Computed values

* Cd3ZnS3Se (R3m): r2SCAN a-axis lattice constant 8.221 angstrom, c-axis lattice parameter 10.13 angstrom
* ordered Ga₀.₄Sc₀.₆N (C2/m, no. 12): PBEsol a-axis lattice constant 9.690 angstrom, unit cell dimension b 4.438 angstrom, c-axis lattice parameter 6.796 angstrom, density 5.402 g/cm3, average nearest-neighbor distance ⟨dNN⟩ 2.114 angstrom, mean nearest-neighbour (NN) distance of gallium for a coordination number of 6 2.175 angstrom
* ordered AlAs₀.₂₅Sb₀.₇₅ (Amm2, no. 38): PBEsol a-axis lattice constant 4.272 angstrom, unit cell dimension b 8.543 angstrom, c-axis lattice parameter 12.06 angstrom, density 4.134 g/cm3, average nearest-neighbor distance ⟨dNN⟩ 2.570 angstrom, mean nearest-neighbour (NN) distance of aluminum for a coordination number of 4 2.616 angstrom
* ordered W₀.₅Mo₀.₅S₂ (P-6m2, no. 187), W-site vanadium, 1-in-4 replacement: r²SCAN+D3(BJ) a-axis lattice constant 3.176 angstrom, c-axis lattice parameter 12.17 angstrom, average of the 6 shortest interatomic distances from the doping site 2.353 angstrom, relative change in mean atomic volume -1.119 %
* NbYSe₆, 2D form: PBEsol a-axis lattice constant 3.590 angstrom, unit cell dimension b 5.257 angstrom, average nearest-neighbor distance ⟨dNN⟩ 2.584 angstrom, vertical height h between the lowest and highest atoms 6.785 angstrom, mean nearest-neighbour (NN) distance of yttrium for a coordination number of 8 2.870 angstrom
* cadmium(II) oxide (F-43m, no. 216): PBEsol a-axis lattice constant 5.073 angstrom, density 6.532 g/cm3, average nearest-neighbor distance ⟨dNN⟩ 2.197 angstrom, shortest nearest-neighbor distance 2.197 angstrom; vs experiment: CdO (cubic, Fm-3m): density 8150 kg/m³ (298 K)
* Nb₂TaHfC₄ (P4/mmm, no. 123), Ta-site Sn, 1-in-4 replacement: PBEsol a-axis lattice constant 4.502 angstrom, c-axis lattice parameter 4.497 angstrom, average of the 6 shortest interatomic distances from the doping site 2.291 angstrom, relative change in mean atomic volume 1.281 %
* spinel Rh₂CuSe₄, Se-site As, 12.5% As doping: PBEsol a-axis lattice constant 10.19 angstrom, average of the 4 shortest interatomic distances from the doping site 2.395 angstrom, relative change in mean atomic volume -1.166 %
* OsZrP (P31m, no. 157): r2SCAN a-axis lattice constant 6.423 angstrom, c-axis lattice parameter 3.869 angstrom
* ordered CdSe₀.₅Te₀.₅ (R3m, no. 160): PBE a-axis lattice constant 4.541 angstrom, c-axis lattice parameter 44.43 angstrom
* ordered Sc₀.₈₇₅Al₀.₁₂₅N (Cmmm, no. 65), Sc-site Hf (site 3 of 3), 1-in-14 replacement: LDA a-axis lattice constant 6.208 angstrom, unit cell dimension b 17.56 angstrom, c-axis lattice parameter 3.112 angstrom, average of the 6 shortest interatomic distances from the doping site 2.197 angstrom, relative change in mean atomic volume -0.007 %
* Hf₂Al₄C₅ (R-3m, no. 166), Al-site In (site 1 of 2), 25% In doping: PBE a-axis lattice constant 3.373 angstrom, c-axis lattice parameter 42.29 angstrom, average of the 4 shortest interatomic distances from the doping site 2.284 angstrom, relative change in mean atomic volume 5.901 %